rhombohedral Al4BAs5 (space group R3m, #160) by HSE → computed min. direct gap 1.066 eV, hole effective mass (harmonic mean over directions) 0.232 m0
monoclinic Ga2Al3Sb2As3 (space group Cm, #8), +1% biaxial strain in the (001) plane by PET-OMAD-S (machine-learned potential) → E_strained − E_unstrained 1.653 meV/atom, mean in-plane stress (negative in compression) 1.029 GPa